Relaxed structures from a DFT study of Mg on Si's site at the perfect 60° dislocation in Si (Fd-3m)

They can include metastable forms and reference structures, such as a clean host or a free molecule. Learned potentials proposed many of the starting structures, and made any amorphous part.

The defect in the dipole's cell (MgSi575, charge -2), relaxed in r2SCAN:
576
Lattice="18.2425 -18.9558 -1.0481 21.6862 18.9558 0.6063 0 0 15.3992" pbc="T T T"
Si 23.823 -0.4 -0.189
Si 25.964 0.448 -0.194
Si 17.623 -2.763 -0.064
Si 19.823 -16.203 0.008
Si 22.106 -15.407 0.02
Si 20.055 -6.717 0.049
Si 22.265 -5.918 0.048
Si 15.476 -3.599 0.004
Si 22.107 -3.551 -0.037
Si 24.314 -2.738 -0.021
Si 15.504 -15.413 0.064
Si 15.647 -13.069 0.133
Si 22.269 -13.042 0.069
Si 24.539 -12.282 0.11
Si 17.85 -12.242 0.087
Si 17.895 -9.885 0.105
Si 24.587 -9.894 0.106
Si 20.105 -9.08 0.08
Si 13.5 -6.836 0.143
Si 26.863 -6.681 0.122
Si 15.641 -5.952 0.085
Si 11.299 -3.182 0.14
Mg 29.196 -3.213 0.08
Si 13.538 -9.154 0.173
Si 26.83 -9.088 0.165
Si 29.102 -5.845 0.196
Si 11.339 -9.886 0.34
Si 10.895 -0.933 0.328
Si 31.726 -2.546 0.398
Si 9.128 -6.145 0.48
Si 38.801 -0.423 0.511
Si 32.336 -0.282 0.451
Si 34.566 0.448 0.517
Si 6.913 -6.786 0.602
Si 9.145 -3.859 0.585
Si 34.98 2.764 0.729
Si 4.996 -2.746 0.754
Si 30.787 3.833 0.894
Si 33.021 6.764 0.878
Si 5.44 -0.41 0.966
Si 7.713 0.311 1.036
Si 1.15 0.411 0.972
Si 30.806 6.119 0.999
Si 8.403 2.62 1.131
Si 28.596 9.864 1.139
Si 29.037 0.875 1.152
Si 28.638 3.13 1.332
Si 10.844 3.291 1.339
Si 10.843 5.745 1.294
Si 26.437 6.812 1.333
Si 13.085 9.058 1.314
Si 26.397 9.131 1.306
Si 24.304 13.069 1.348
Si 17.674 5.914 1.432
Si 24.29 5.941 1.393
Si 13.097 6.635 1.358
Si 19.886 6.713 1.43
Si 19.834 9.076 1.4
Si 15.34 9.867 1.374
Si 22.045 9.882 1.375
Si 22.096 12.241 1.395
Si 15.387 12.263 1.374
Si 17.664 13.025 1.413
Si 24.464 15.42 1.417
Si 15.623 2.723 1.493
Si 22.305 2.749 1.539
Si 17.829 3.548 1.512
Si 24.453 3.591 1.471
Si 17.843 15.394 1.464
Si 20.126 16.19 1.474
Si 13.975 -0.458 1.672
Si 20.537 -0.411 1.723
Si 16.114 0.387 1.66
Si 22.714 0.407 1.728
Si 27.149 -0.297 1.786
Si 18.762 -15.398 1.947
Si 18.752 -3.567 1.877
Si 14.374 -2.809 1.924
Si 20.933 -2.76 1.865
Si 16.528 -16.236 1.97
Si 18.932 -13.038 2.002
Si 21.169 -12.237 1.996
Si 21.222 -9.869 2.005
Si 16.796 -9.098 2.035
Si 23.458 -9.077 2.019
Si 16.739 -6.744 2.01
Si 23.431 -6.695 1.983
Si 18.923 -5.928 1.965
Si 25.663 -5.874 2.009
Si 12.364 -3.91 2.043
Si 25.522 -3.481 1.966
Si 27.703 -2.583 2.042
Si 14.576 -12.262 2.066
Si 14.612 -9.926 2.094
Si 27.978 -9.921 2.108
Si 30.227 -6.66 2.124
Si 12.435 -6.192 2.12
Si 32.514 -5.871 2.243
Si 31.186 0.703 2.248
Si 10.235 -9.167 2.303
Si 32.723 -3.478 2.298
Si 10.23 -6.867 2.364
Si 35.038 -2.767 2.38
Si 35.522 -0.426 2.441
Si 8.127 -2.952 2.545
Si 37.784 0.382 2.461
Si 5.866 -5.964 2.55
Si 5.942 -3.638 2.646
Si 33.955 3.613 2.67
Si 10.848 -0.9 2.772
Si 31.75 2.928 2.758
Si 34.055 5.942 2.774
Si 2.196 -0.396 2.897
Si 4.483 0.406 2.936
Si 8.571 -0.67 2.956
Si 4.956 2.743 2.993
Si 29.714 6.824 2.974
Si 29.696 9.126 3.034
Si 7.302 3.465 3.059
Si 7.422 5.855 3.092
Si 27.549 6.039 3.238
Si 9.71 6.601 3.197
Si 11.979 9.884 3.244
Si 25.308 9.934 3.224
Si 12.15 2.624 3.32
Si 14.286 5.875 3.305
Si 16.519 6.695 3.344
Si 23.186 6.733 3.317
Si 16.479 9.075 3.309
Si 23.133 9.087 3.294
Si 18.718 9.864 3.326
Si 18.773 12.233 3.336
Si 25.345 12.261 3.258
Si 21.014 13.034 3.331
Si 25.535 2.821 3.428
Si 14.397 3.493 3.381
Si 21.172 3.561 3.444
Si 27.639 3.712 3.36
Si 21.003 5.919 3.361
Si 21.199 15.394 3.39
Si 23.442 16.221 3.371
Si 12.689 0.305 3.5
Si 18.99 2.75 3.459
Si 17.22 -0.424 3.627
Si 19.382 0.402 3.619
Si 23.919 -0.389 3.679
Si 26.072 0.525 3.684
Si 15.485 -3.603 3.849
Si 22.081 -3.549 3.825
Si 17.631 -2.768 3.793
Si 24.286 -2.746 3.835
Si 19.828 -16.195 3.861
Si 15.465 -15.432 3.901
Si 22.109 -15.392 3.871
Si 22.276 -13.026 3.919
Si 17.84 -12.252 3.934
Si 20.1 -9.085 3.928
Si 20.052 -6.719 3.895
Si 15.64 -5.958 3.94
Si 22.262 -5.918 3.892
Si 11.221 -3.001 3.852
Si 15.63 -13.079 3.972
Si 24.548 -12.262 3.957
Si 17.889 -9.891 3.954
Si 24.597 -9.869 3.953
Si 26.852 -9.069 4.011
Si 13.512 -6.875 4.047
Si 26.843 -6.642 3.96
Si 29.094 -5.754 4.011
Si 29.042 -3.295 3.964
Si 13.542 -9.185 4.052
Si 11.336 -9.908 4.196
Si 31.505 -2.647 4.172
Si 32.063 -0.31 4.198
Si 9.137 -6.099 4.317
Si 34.407 0.408 4.323
Si 6.924 -6.759 4.443
Si 9.138 -3.801 4.408
Si 38.821 -0.426 4.371
Si 5.021 -2.748 4.62
Si 34.923 2.733 4.561
Si 33.013 6.74 4.736
Si 1.145 0.42 4.82
Si 30.801 3.781 4.765
Si 5.541 -0.423 4.857
Si 30.799 6.078 4.861
Si 7.884 0.289 4.974
Si 8.436 2.625 4.992
Si 28.599 9.889 4.982
Si 26.424 6.854 5.128
Si 26.394 9.165 5.125
Si 10.859 3.298 5.199
Si 10.849 5.747 5.15
Si 24.287 5.958 5.244
Si 13.105 6.623 5.22
Si 13.095 9.039 5.175
Si 15.345 9.863 5.229
Si 22.045 9.885 5.225
Si 22.097 12.244 5.247
Si 15.389 12.259 5.219
Si 24.31 13.065 5.21
Si 15.61 2.724 5.34
Si 28.714 2.979 5.317
Si 24.435 3.609 5.335
Si 17.67 5.911 5.283
Si 19.883 6.71 5.283
Si 19.833 9.076 5.252
Si 17.669 13.019 5.267
Si 17.878 15.384 5.333
Si 24.48 15.419 5.281
Si 20.147 16.186 5.337
Si 22.295 2.756 5.384
Si 17.823 3.543 5.363
Si 13.841 -0.503 5.494
Si 16.007 0.376 5.494
Si 22.708 0.412 5.544
Si 20.544 -0.411 5.556
Si 18.746 -3.573 5.736
Si 20.922 -2.76 5.723
Si 27.238 -0.321 5.666
Si 16.507 -16.232 5.811
Si 18.751 -15.401 5.794
Si 21.167 -12.238 5.846
Si 23.419 -6.698 5.833
Si 18.928 -5.931 5.816
Si 12.289 -3.742 5.806
Si 25.538 -3.5 5.783
Si 14.373 -2.813 5.76
Si 18.926 -13.041 5.851
Si 14.591 -12.279 5.922
Si 21.219 -9.87 5.855
Si 16.799 -9.097 5.886
Si 23.458 -9.08 5.87
Si 16.745 -6.743 5.861
Si 12.386 -6.067 5.936
Si 25.655 -5.884 5.868
Si 27.799 -2.642 5.856
Si 14.628 -9.953 5.954
Si 27.977 -9.91 5.958
Si 30.222 -6.604 5.975
Si 10.238 -9.148 6.144
Si 32.515 -5.864 6.087
Si 32.634 -3.47 6.117
Si 10.221 -6.846 6.204
Si 34.99 -2.756 6.189
Si 35.464 -0.418 6.247
Si 31.368 0.649 6.216
Si 37.753 0.386 6.286
Si 5.885 -5.959 6.406
Si 8.192 -2.952 6.418
Si 29.087 0.878 6.4
Si 5.99 -3.629 6.509
Si 33.995 3.618 6.534
Si 31.807 2.931 6.632
Si 34.07 5.945 6.629
Si 2.18 -0.392 6.731
Si 4.447 0.419 6.747
Si 4.957 2.751 6.835
Si 29.705 6.845 6.813
Si 8.774 -0.728 6.913
Si 7.304 3.483 6.899
Si 7.422 5.87 6.937
Si 29.699 9.145 6.875
Si 9.712 6.611 7.045
Si 27.572 3.887 7.129
Si 27.499 6.17 7.056
Si 23.137 9.097 7.144
Si 11.967 9.912 7.068
Si 25.326 9.91 7.084
Si 25.365 12.247 7.113
Si 12.153 2.592 7.179
Si 25.554 2.796 7.249
Si 14.396 3.478 7.24
Si 14.286 5.86 7.163
Si 21.01 5.918 7.212
Si 16.516 6.689 7.197
Si 23.19 6.748 7.167
Si 16.479 9.07 7.161
Si 18.718 9.859 7.178
Si 18.77 12.227 7.189
Si 21.011 13.029 7.183
Si 21.202 15.388 7.248
Si 23.435 16.225 7.219
Si 18.989 2.75 7.308
Si 21.173 3.557 7.297
Si 17.215 -0.421 7.44
Si 12.753 0.278 7.424
Si 19.388 0.403 7.448
Si 23.818 -0.4 7.51
Si 25.96 0.443 7.5
Si 17.608 -2.764 7.634
Si 19.825 -16.199 7.708
Si 22.111 -15.399 7.72
Si 20.049 -6.721 7.748
Si 22.26 -5.922 7.746
Si 15.464 -3.6 7.704
Si 22.101 -3.556 7.66
Si 24.313 -2.739 7.676
Si 15.479 -15.434 7.764
Si 15.635 -13.083 7.833
Si 22.277 -13.031 7.769
Si 17.841 -12.251 7.786
Si 24.55 -12.265 7.81
Si 17.89 -9.891 7.804
Si 24.597 -9.869 7.806
Si 20.101 -9.085 7.779
Si 13.498 -6.837 7.842
Si 26.843 -6.639 7.819
Si 15.638 -5.953 7.784
Si 29.086 -3.295 7.834
Si 11.3 -3.182 7.84
Si 13.537 -9.154 7.872
Si 26.854 -9.067 7.866
Si 29.1 -5.751 7.887
Si 11.338 -9.885 8.04
Si 10.896 -0.934 8.029
Si 31.538 -2.638 8.055
Si 32.224 -0.326 8.143
Si 9.128 -6.144 8.18
Si 38.799 -0.422 8.211
Si 34.502 0.394 8.216
Si 6.914 -6.786 8.302
Si 9.146 -3.859 8.285
Si 34.945 2.73 8.427
Si 5.005 -2.746 8.453
Si 30.79 3.837 8.594
Si 33.021 6.765 8.577
Si 5.445 -0.41 8.666
Si 7.717 0.312 8.736
Si 1.15 0.414 8.672
Si 30.806 6.123 8.699
Si 29.04 0.911 8.848
Si 8.406 2.621 8.831
Si 28.596 9.865 8.838
Si 28.634 3.16 9.036
Si 10.845 3.292 9.04
Si 10.843 5.747 8.995
Si 26.436 6.816 9.034
Si 13.084 9.066 9.015
Si 26.397 9.134 9.006
Si 24.307 13.067 9.048
Si 17.675 5.914 9.132
Si 24.287 5.95 9.086
Si 13.097 6.637 9.059
Si 19.887 6.711 9.13
Si 19.837 9.074 9.101
Si 15.342 9.868 9.075
Si 22.047 9.883 9.077
Si 22.098 12.24 9.096
Si 15.383 12.265 9.074
Si 17.662 13.025 9.114
Si 24.476 15.418 9.117
Si 15.624 2.716 9.193
Si 22.303 2.75 9.235
Si 17.828 3.548 9.213
Si 24.447 3.604 9.157
Si 17.831 15.394 9.165
Si 20.122 16.19 9.176
Si 13.975 -0.459 9.372
Si 20.53 -0.41 9.417
Si 16.114 0.383 9.36
Si 22.707 0.407 9.426
Si 27.172 -0.291 9.455
Si 18.757 -15.398 9.644
Si 18.74 -3.57 9.569
Si 25.539 -3.489 9.64
Si 14.37 -2.81 9.626
Si 20.917 -2.76 9.553
Si 16.52 -16.237 9.668
Si 18.93 -13.038 9.7
Si 21.169 -12.236 9.695
Si 21.222 -9.867 9.704
Si 16.793 -9.1 9.734
Si 23.459 -9.075 9.722
Si 16.737 -6.746 9.709
Si 23.422 -6.694 9.684
Si 18.92 -5.93 9.665
Si 25.657 -5.877 9.724
Si 12.361 -3.911 9.745
Si 27.792 -2.61 9.689
Si 14.573 -12.265 9.766
Si 14.61 -9.928 9.793
Si 27.975 -9.915 9.812
Si 12.435 -6.193 9.821
Si 30.219 -6.607 9.851
Si 10.235 -9.166 10.004
Si 32.514 -5.874 9.953
Si 32.629 -3.486 10.003
Si 31.165 0.706 9.97
Si 10.229 -6.866 10.065
Si 34.988 -2.762 10.054
Si 35.5 -0.43 10.139
Si 8.13 -2.953 10.246
Si 37.771 0.381 10.154
Si 5.867 -5.965 10.25
Si 5.945 -3.638 10.348
Si 33.951 3.609 10.37
Si 10.849 -0.902 10.474
Si 31.746 2.932 10.461
Si 34.053 5.94 10.473
Si 2.2 -0.396 10.594
Si 4.487 0.407 10.633
Si 8.572 -0.671 10.656
Si 4.959 2.745 10.692
Si 29.713 6.825 10.674
Si 29.696 9.127 10.734
Si 7.304 3.468 10.757
Si 7.423 5.86 10.791
Si 27.548 6.042 10.94
Si 9.711 6.604 10.896
Si 11.965 9.908 10.924
Si 25.309 9.933 10.926
Si 12.151 2.623 11.02
Si 14.29 5.866 10.999
Si 16.52 6.695 11.044
Si 23.188 6.732 11.017
Si 16.48 9.076 11.01
Si 23.135 9.085 10.994
Si 18.72 9.862 11.024
Si 18.773 12.23 11.035
Si 25.347 12.26 10.959
Si 21.015 13.032 11.029
Si 25.536 2.826 11.094
Si 14.4 3.487 11.078
Si 21.174 3.56 11.143
Si 27.641 3.717 11.072
Si 21.005 5.918 11.061
Si 21.209 15.392 11.081
Si 23.449 16.221 11.065
Si 12.691 0.304 11.2
Si 18.991 2.749 11.158
Si 17.221 -0.426 11.327
Si 19.383 0.401 11.319
Si 23.914 -0.385 11.37
Si 26.065 0.537 11.362
Si 15.486 -3.603 11.549
Si 22.076 -3.55 11.491
Si 17.632 -2.769 11.491
Si 24.277 -2.743 11.516
Si 19.828 -16.195 11.556
Si 15.463 -15.433 11.601
Si 22.109 -15.392 11.568
Si 22.275 -13.026 11.618
Si 17.839 -12.252 11.634
Si 20.1 -9.085 11.627
Si 20.051 -6.72 11.594
Si 15.64 -5.959 11.64
Si 22.262 -5.918 11.596
Si 11.222 -3.002 11.555
Si 15.629 -13.079 11.671
Si 24.548 -12.262 11.657
Si 17.889 -9.892 11.652
Si 24.596 -9.869 11.656
Si 26.851 -9.069 11.718
Si 13.512 -6.876 11.747
Si 26.839 -6.642 11.676
Si 29.026 -3.289 11.684
Si 13.542 -9.186 11.752
Si 29.087 -5.751 11.757
Si 11.336 -9.91 11.895
Si 31.494 -2.644 11.921
Si 32.056 -0.309 11.917
Si 9.137 -6.099 12.018
Si 34.403 0.407 12.03
Si 6.924 -6.759 12.144
Si 9.138 -3.801 12.111
Si 38.82 -0.427 12.06
Si 5.021 -2.748 12.319
Si 34.921 2.732 12.262
Si 33.01 6.738 12.435
Si 1.145 0.42 12.512
Si 30.794 3.777 12.471
Si 5.541 -0.423 12.556
Si 30.796 6.075 12.56
Si 7.884 0.289 12.673
Si 8.436 2.625 12.691
Si 28.599 9.888 12.683
Si 10.849 5.746 12.848
Si 26.425 6.852 12.832
Si 26.394 9.163 12.827
Si 10.859 3.297 12.897
Si 24.292 5.946 12.938
Si 13.105 6.621 12.9
Si 13.095 9.037 12.855
Si 15.343 9.866 12.925
Si 22.047 9.881 12.926
Si 22.098 12.242 12.946
Si 15.385 12.264 12.937
Si 24.31 13.064 12.909
Si 15.613 2.723 13.039
Si 28.713 2.956 13.022
Si 24.444 3.594 13.026
Si 17.672 5.91 12.983
Si 19.885 6.709 12.982
Si 19.834 9.075 12.952
Si 17.667 13.018 12.962
Si 17.871 15.384 13
Si 24.48 15.419 12.979
Si 20.144 16.186 13.012
Si 22.298 2.755 13.081
Si 17.826 3.542 13.063
Si 13.844 -0.504 13.195
Si 16.01 0.375 13.194
Si 22.712 0.413 13.245
Si 20.549 -0.412 13.252
Si 27.196 -0.292 13.322
Si 18.758 -3.57 13.43
Si 25.491 -3.491 13.446
Si 20.938 -2.76 13.414
Si 16.513 -16.232 13.508
Si 18.754 -15.402 13.491
Si 18.927 -13.041 13.549
Si 21.166 -12.24 13.546
Si 23.426 -6.698 13.535
Si 18.931 -5.929 13.516
Si 12.293 -3.742 13.507
Si 14.377 -2.813 13.461
Si 27.656 -2.566 13.474
Si 14.592 -12.277 13.622
Si 21.219 -9.871 13.554
Si 16.801 -9.096 13.585
Si 23.455 -9.082 13.573
Si 16.748 -6.741 13.56
Si 12.387 -6.067 13.637
Si 25.658 -5.88 13.584
Si 14.629 -9.952 13.653
Si 27.978 -9.917 13.662
Si 30.222 -6.656 13.704
Si 10.238 -9.15 13.844
Si 32.507 -5.855 13.801
Si 32.694 -3.454 13.848
Si 10.221 -6.847 13.904
Si 35.025 -2.762 13.866
Si 35.483 -0.418 13.945
Si 31.373 0.642 13.94
Si 37.764 0.385 13.979
Si 5.883 -5.959 14.106
Si 8.189 -2.952 14.119
Si 29.081 0.84 14.102
Si 5.986 -3.629 14.211
Si 33.995 3.62 14.236
Si 31.807 2.928 14.333
Si 34.071 5.946 14.328
Si 2.175 -0.393 14.426
Si 4.444 0.417 14.444
Si 4.955 2.748 14.533
Si 29.705 6.843 14.514
Si 8.772 -0.728 14.614
Si 7.301 3.48 14.597
Si 7.42 5.865 14.636
Si 29.699 9.143 14.575
Si 9.71 6.607 14.743
Si 11.98 9.886 14.747
Si 27.573 3.874 14.831
Si 27.502 6.159 14.756
Si 23.139 9.089 14.844
Si 25.326 9.91 14.785
Si 25.363 12.247 14.814
Si 12.153 2.592 14.878
Si 14.395 3.482 14.935
Si 14.283 5.866 14.856
Si 21.012 5.917 14.912
Si 16.516 6.69 14.894
Si 23.195 6.736 14.867
Si 16.477 9.07 14.859
Si 18.716 9.861 14.875
Si 18.77 12.229 14.886
Si 21.01 13.029 14.879
Si 21.191 15.39 14.936
Si 23.427 16.225 14.912
Si 18.994 2.748 15.008
Si 25.552 2.791 14.953
Si 21.178 3.557 14.997
Si 17.22 -0.42 15.142
Si 12.753 0.278 15.123
Si 19.395 0.401 15.149
